Simulation summary

r2SCAN meta-GGA run on HfCuPtPd (space group Pmmm) finished: density = 14.59 g/cm³, mean distance to the nearest neighbour = 2.772 Å, lattice constant a = 3.832 Å, lattice constant b = 4.005 Å, lattice constant c = 4.030 Å, mean distance from the Cu site to its 12 nearest neighbours = 2.798 Å
PBEsol+D3(BJ) run on Ag2SnGeBr6 (space group R3) (remark: doubtful) finished: hole mass (harmonic mean over directions) = 3.087 m_e
r2SCAN meta-GGA run on B2Al2PAs3 (space group Cm) finished: lattice constant a = 13.85 Å, lattice constant b = 3.640 Å, lattice constant c = 6.304 Å, density = 3.889 g/cm³, mean distance to the nearest neighbour = 2.141 Å, β of the conventional cell = 117.1 °
HSE06 hybrid DFT run on Rb2K2BeP2 (space group R-3m) finished: volume = 34.4 Å³ per atom
HISS run on Ge3C (space group R3m), -0.75% uniaxial strain along [11-20] finished: theoretical band gap = 0.00 eV
PET-OMat-S (machine-learned potential) run on La2HfZrGe2 (space group Immm) finished: shear modulus (Hill average) = 21.62 GPa, Young's modulus (Hill average) = 58.00 GPa, Poisson's ratio (Hill average) = 0.341, longitudinal speed of sound in a polycrystal = 3.451 km/s, transverse speed of sound in a polycrystal = 1.694 km/s, elastic Debye temperature = 192.5 K
r2SCAN meta-GGA run on Ge5SSe3Te (space group R3m), at 6 GPa finished: change in volume = -12.31 %
r2SCAN+rVV10+SOC run on BeHgZn2S4 (space group R3m) finished: energy of formation = -0.84 eV per atom